DFT results

Q: What does r2SCAN meta-GGA give for monoclinic Gd2O3?
A: The density is 8.33 g/cm³, the energy above competing phases is 21 meV/atom and the cohesive energy is 7.01 eV/atom.
As measured, it has a density of 8.298 g/cm³ (monoclinic).

Q: What does r2SCAN meta-GGA give for TaPt3 (Pmmn)?
A: The density is 20.40 g/cm³, the energy above competing phases is -73 meV/atom, the cohesive energy is 7.01 eV/atom and the states at Fermi level is 0.50 per eV per atom.

Task: estimate the r2SCAN+rVV10 result for antifluorite Na2S (Fm-3m).
Answer: density 1.90 g/cm³, energy above competing phases -598 meV/atom and cohesive energy 3.05 eV/atom
When it is measured, the density is 1.856 g/cm³ (C1) and the cohesive energy is 2.94 eV per atom (heats of formation).

Task: estimate the r2SCAN meta-GGA result for orthorhombic V2TaC (Cmcm, No. 63).
Answer: density 10.34 g/cm³, energy above competing phases 59 meV/atom and states at Fermi level 0.36 per eV per atom

Task: estimate the r2SCAN meta-GGA result for tetragonal Zn2HgMg2Se5 (I-4m2, No. 119).
Answer: density 5.07 g/cm³, energy above competing phases 22 meV/atom and cohesive energy 2.91 eV/atom

Q: What does r2SCAN meta-GGA give for tetragonal SnRh7 (P4/mmm, No. 123)?
A: The density is 12.07 g/cm³, the energy above competing phases is 22 meV/atom, the cohesive energy is 5.26 eV/atom and the states at Fermi level is 1.16 per eV per atom.

Q: What does r2SCAN meta-GGA give for rhombohedral Fe2Ba3O6 (R-3, No. 148)?
A: The density is 5.12 g/cm³, the energy above competing phases is 34 meV/atom and the cohesive energy is 5.34 eV/atom.

Q: What does r2SCAN meta-GGA give for monoclinic TiAl4O8 (C2/m, No. 12)?
A: The density is 3.57 g/cm³, the energy above competing phases is 21 meV/atom and the cohesive energy is 6.50 eV/atom.